Simulation summary

α-cristobalite SiO2(101) with 4.9 single silanols per nm², reaction O-Mo(NtBu)2(NMe2)* + H2O → O-Mo(NtBu)2(OH)* + HNMe2 (co-reactant's ligand exchange; following O-H* + Mo(NtBu)2(NMe2)2 → O-Mo(NtBu)2(NMe2)* + HNMe2; the grafted Mo is bonded to one O of the surface), 1.63 nm² cell
functional: r2SCAN+rVV10
d(Mo–O) at the TS (bond formed): 2.60 Å
d(H–O) at the TS (bond formed): 1.57 Å
d(H–N) at the TS (bond formed): 1.33 Å
R(O-H) in the transition-state geometry, shorter of the two bonds broken: 1.01 Å
transition-state interatomic distance of the O–H bond broken in the reaction, larger of two values: 1.17 Å
TS bond length of the Mo–N bond that is cleaved: 2.09 Å